formula; case; theory; remark; result
amorphous InGaZnO₄ quenched at 270 K/ps; "Zn atom (bonded to 4 O; 2.92 Å from the defect) at an O vacancy (charge +2; the missing O was bonded to 1 In and 3 Zn; nearest metals Zn at 1.9 Å, Zn at 2.1 Å, In at 2.6 Å, Zn at 2.9 Å and Ga at 3.3 Å)"; LAK on r2SCAN geometries; "such values missed their lab check; a learned potential made the glass; includes a lasting rearrangement of the glass"; quadrupole coupling C_Q of ⁶⁷Zn 21.6 MHz
bare Ru(0001) surface; "surface Ru atom (bonded to 9 Ru, and to Ga of the adsorbate; level with the adsorbate-free surface's top heavy atom; one of 3 alike) beside the adsorbed product of the step GaMe3 → GaMe2* + Me*, coverage 0.99 per nm²"; r2SCAN+rVV10; the product may have lower forms; "shortest bond length Ru-Ru 2.58 Å; longest bond length Ru-Ru 2.74 Å; bond length Ru-Ga (to the adsorbate) 2.57 Å"
pristine W(110); "tetrakis(dimethylamido)hafnium adsorbed on a full inhibitor layer of hexanethiol (bound by HexSH → C6H13S* + ½ H2; 6.1 per nm²), less one molecule per cell,, 1.48 nm² cell, gas at 10 Pa"; transition-state theory on rev-vdW-DF2//r2SCAN+rVV10; "not checked against measurements; the reference layer relaxed to a lower form; with estimated vibrations"; log10 of the equilibrium fractional coverage by the intact molecule, ignoring reactions (250 °C) -9.6
isolated P⁰–Pt⁰ atom pair; lowest electronic state found, relative to the separate atoms; scalar-relativistic CCSD(T); "not checked against measurements; lacks spin-orbit coupling, which matters here"; "interaction energy (1.6 Å apart) 1.933 eV; interaction energy (1.8 Å apart) -2.695 eV; interaction energy (2 Å apart) -3.856 eV"